Q: What does r²SCAN+rVV10 give for a top Al atom (originally bonded to 3 F and 3 O) carrying 1 CF3COO (the surface has 1 F fewer) on fluorinated α-Al2O3(0001), with 10.2 F per nm² (in a rebuilt form of the surface, 1.37 nm² cell) (remark: the surface has many rebuilt forms, and lower ones may exist)?
A: The Bader charge on Al is 2.62 e, the total Bader charge on the ligands is -0.85 e, the outward displacement of the Al atom is 0.06 Å, the shortest surface bond of the Al atom is 1.76 Å and the N<sub>b</sub>(Al–surface), remaining is 5.